Computed values

CrSnF₅ [Immm, no. 71] by r2SCAN+U → highest spin moment in any atom-centred sphere 2.40 Bohr magnetons
Sr₃Rh₂O₉ [R-3c, no. 167] by r2SCAN → highest spin moment in any atom-centred sphere 1.01 Bohr magnetons, energy of the lowest competing magnetic order relative to the lowest altermagnetic order -63 meV per magnetic atom
CaMn₂C₂ [Fddd, no. 70] by r2SCAN → highest spin moment in any atom-centred sphere 2.10 Bohr magnetons, energy of the lowest competing magnetic order relative to the lowest altermagnetic order -188 meV per magnetic atom
Li₃Cr₂O₅ [P-1, no. 2] by r2SCAN+U → highest spin moment in any atom-centred sphere 2.34 Bohr magnetons
FePd4Zn [P4/mmm] by r2SCAN → highest spin moment in any atom-centred sphere 3.43 Bohr magnetons
defect pyrochlore RbFe₂F₆ by r2SCAN+U → highest spin moment in any atom-centred sphere 4.06 Bohr magnetons, splitting between spin-up and spin-down bands averaged over the top 1 eV of filled states 0.002 eV, splitting between spin-up and spin-down bands averaged over the bottom 1 eV of empty states 0.001 eV, energy of the lowest competing magnetic order relative to the lowest altermagnetic order 0.2 meV per magnetic atom
Ca₂Mn(PO₄)₂·2H₂O [P-1, no. 2] by r2SCAN+U → highest spin moment in any atom-centred sphere 4.27 Bohr magnetons
Mn(BH₄)₂ [I4₁/acd, no. 142] by r2SCAN → highest spin moment in any atom-centred sphere 3.95 Bohr magnetons, splitting between spin-up and spin-down bands averaged over the top 1 eV of filled states 0.012 eV, splitting between spin-up and spin-down bands averaged over the bottom 1 eV of empty states 0.011 eV, energy of the lowest competing magnetic order relative to the lowest altermagnetic order 0.2 meV per magnetic atom
MgV₄O₁₀ [Pm, no. 6] by r2SCAN+U → highest spin moment in any atom-centred sphere 0.68 Bohr magnetons
La₂Fe₃Ge₅ [C2/m, no. 12] by r2SCAN → highest spin moment in any atom-centred sphere 2.63 Bohr magnetons, energy of the lowest competing magnetic order relative to the lowest altermagnetic order -57 meV per magnetic atom
V2I3Br [C2/m] by r2SCAN+U+rVV10 → highest spin moment in any atom-centred sphere 2.62 Bohr magnetons
Cr₅Ge₃ [I4/mcm, no. 140] by r2SCAN → highest spin moment in any atom-centred sphere 3.04 Bohr magnetons, splitting between spin-up and spin-down bands averaged over the top 1 eV of filled states 0.020 eV, splitting between spin-up and spin-down bands averaged over the bottom 1 eV of empty states 0.017 eV, largest transport spin polarization 0.0 %
TiVMoMn [P4mm, no. 99] by r2SCAN → highest spin moment in any atom-centred sphere 3.12 Bohr magnetons
V₂Zn₂Ga [Cmcm, no. 63] by r2SCAN → highest spin moment in any atom-centred sphere 1.24 Bohr magnetons
VPt₁₄Zn [P4/mmm, no. 123] by r2SCAN → highest spin moment in any atom-centred sphere 1.07 Bohr magnetons
La₃Co₂Ga₂ [Immm, no. 71] by r2SCAN → highest spin moment in any atom-centred sphere 1.37 Bohr magnetons
RbMgPuTe₃ [P2₁/m, no. 11] by r2SCAN+rVV10 → highest spin moment in any atom-centred sphere 4.95 Bohr magnetons
Ta₂VTe₄ [C2/m, no. 12] by r2SCAN → highest spin moment in any atom-centred sphere 2.36 Bohr magnetons
K₂PbMnCl₆ [C2/m, no. 12] by r2SCAN+U+rVV10 → highest spin moment in any atom-centred sphere 4.48 Bohr magnetons
CrSnTaO₆ [P-31c, no. 163] by r2SCAN+U → highest spin moment in any atom-centred sphere 2.50 Bohr magnetons, energy of the lowest competing magnetic order relative to the lowest altermagnetic order -1.4 meV per magnetic atom
CuFeAlO4 [P21] by r2SCAN+U → highest spin moment in any atom-centred sphere 3.78 Bohr magnetons, energy of the lowest competing magnetic order relative to the lowest altermagnetic order -1.7 meV per magnetic atom
Bi2MnFeO6 [P1] by r2SCAN+U → highest spin moment in any atom-centred sphere 3.89 Bohr magnetons
GdHSe [P-6m2] by r2SCAN → highest spin moment in any atom-centred sphere 6.86 Bohr magnetons
Co₂RuInC [P4/mmm, no. 123] by r2SCAN → highest spin moment in any atom-centred sphere 1.24 Bohr magnetons, energy of the lowest competing magnetic order relative to the lowest altermagnetic order -191 meV per magnetic atom